First-principles data

crystal & symmetry & case & method & remark & result \\
\hline
ordered Hf$_{0.5}$Zr$_{0.5}$O$_{2}$ & Pc & (V$_\text{O}$ + Sc$_\text{Hf}$) complex, ferroelectric orthorhombic phase with alternating (001) planes of Hf and Zr, q = +2, S = 1/2, at the O site neighboring 2 Hf and 1 Zr at 2.11 Å on average, near-C1 symmetry & HSE06 & - & total net spin on hafnium atoms -0.01 electrons; total net spin on oxygen atoms 1.04 electrons; total net spin on scandium atoms -0.01 electrons; total net spin on zirconium atoms -0.03 electrons \\
amorphous In-Zn oxide (In:Zn = 1:1) & - & Zn atom (bonded to 4 O at 1.92 to 2.04 Å), defect-free, quenched sample 6 & LAK on r²SCAN geometries & such values missed their lab check; a learned potential made the glass & C_Q(⁶⁷Zn) 29.4 MHz \\
zinc-blende gallium phosphide & F-43m & (V$_\text{Ga}$ + Si$_\text{Ga}$) complex, charge +1, spin 3/2, about Cs symmetry, nucleus: Si with 4 P at 2.26 to 2.29 Å, part of the defect, 5.97 Å from the atom with the most spin & r²SCAN on HSE06 geometries & the ground state is unsure; the isotropic part lacks core polarization & ²⁹Si a$_{iso}$ -1.25 MHz; ²⁹Si anisotropic hyperfine parameter b (with A∥ = a + 2b) -0.44 MHz \\
CuZn & Pm-3m & in tension along [111], other stresses relaxed & PBEsol & past the first instability in r2SCAN & true axial stress σ$_{t}$ under 5% tensile strain 9.02 GPa; true axial stress σ$_{t}$ under 7.5% tensile strain 11.8 GPa; true axial stress σ$_{t}$ under 10% tensile strain 13.5 GPa; true axial stress σ$_{t}$ under 12.5% tensile strain 15.1 GPa; true axial stress σ$_{t}$ under 15% tensile strain 15.6 GPa; true axial stress σ$_{t}$ under 17.5% tensile strain 16.0 GPa \\
reaction Zr(N(CH3)2)3Cp(g) + 2 SiH4(g) → ZrSi2(s) + 3 CH3NCH2(g) + 5/2 C2H4(g) + 3 H2(g) & - & - & r²SCAN+rVV10//rev-vdW-DF2 & this method missed its lab check, putting depositions too far uphill & E$_{elec}$(products) − E$_{elec}$(reactants) 4.16 eV; Gibbs free energy change at 200 °C for gaseous reactants and products each at 1 bar 0.13 eV; Gibbs free energy change at 300 °C for gaseous reactants and products each at 1 bar -0.64 eV; Gibbs free energy change at 400 °C for gaseous reactants and products each at 1 bar -1.43 eV \\
C on Si's site with added H near the interface of nitrided SiO2 on 4H-SiC(11-20) & - & site 0.9 Å into 4H-SiC from slab interface 1 & HSE06 & one site in one model; the passivant doesn't stay bonded at the defect; not checked against measurements & binding energy (positive if bound) relative to interstitial H 6.8 Å into the 4H-SiC, Fermi level at the VBM of 4H-SiC 3.22 eV; binding energy (positive if bound) relative to interstitial H 6.8 Å into the 4H-SiC, Fermi level at mid-gap of 4H-SiC 3.24 eV \\
HfSiO4 & I41/amd & Y on Hf's site next to Y on Hf's site, charge 0, spin 1, about C2h symmetry, nucleus: O with 1 Si at 1.60 Å and 2 Hf at 2.13 to 2.29 Å, 2.67 Å from the atom with the most spin, mean of 4 alike & HSE06 & - & principal component of A(¹⁷O) with the smallest absolute value 2.82 MHz; intermediate-magnitude principal value of the ¹⁷O hyperfine tensor 2.92 MHz; principal component of A(¹⁷O) with the largest absolute value -9.70 MHz; core contribution to the ¹⁷O Fermi contact term 3.40 MHz \\
CH$_{3}$OH* → CH$_{3}$* + OH* on CO-precovered Rh(211) (9.4 CO/nm²) & - & slab cell with a surface area of 1.07 nm² & rev-vdW-DF2 & this method missed its lab check on clean surfaces' barriers & energy barrier for the surface reaction from the adsorbed initial state 1.96 eV; apparent activation barrier, referenced to the gas-phase reactant 1.20 eV; TS energy shift, covered minus clean surface, gas-referenced 0.65 eV \\
DEA fragmentation e⁻ + Sc(tBu)Cl$_{2}$ → tBu⁻ + ScCl$_{2}$ in the gas phase & - & - & ωB97M-V//ωB97X-D3(BJ) & not checked against measurements; unsure, as CCSD(T) disagrees & thermochemical threshold at 0 K 2.71 eV \\
cubic perovskite strontium titanate & - & Pd$_\text{Sr}$ defect & r2SCAN & the spin is unsure & unpaired-electron count n$_{unp}$ at a net charge of +2 0.0; unpaired-electron count n$_{unp}$ at a net charge of +1 1; unpaired-electron count n$_{unp}$ at a net charge of 0 0.0; unpaired-electron count n$_{unp}$ at a net charge of -1 1; unpaired-electron count n$_{unp}$ at a net charge of -2 0.0; Pd site-projected magnetic moment inside the PAW augmentation sphere, defect charge +1 0.57 μB \\
AlClI$_{2}$ on θ-CuAl$_{2}$(101), Al/Cu termination & - & - & optB88-vdW//rev-vdW-DF2 & the same calculation in rev-vdW-DF2 missed its lab check on binding energies; some starts fell apart, so it may be short-lived & adsorption free energy in the harmonic approximation at 200 °C and 10 Pa -0.58 eV; adsorption free energy in the harmonic approximation at 300 °C and 10 Pa -0.31 eV; adsorption free energy in the harmonic approximation at 400 °C and 10 Pa -0.06 eV \\
wurtzite aluminum nitride & P6$_{3}$mc & Tc$_\text{Al}$ defect, charge -2, spin 2, about Cs symmetry, nucleus: Al with 4 N at 1.82 to 1.91 Å, 3.01 Å from the atom with the most spin, mean of 2 alike & DD-PBE0 on HSE06 geometries & the isotropic part lacks core polarization & ²⁷Al isotropic hyperfine coupling constant 3.47 MHz; ²⁷Al anisotropic hyperfine constant b (A∥ = a + 2b) 0.46 MHz \\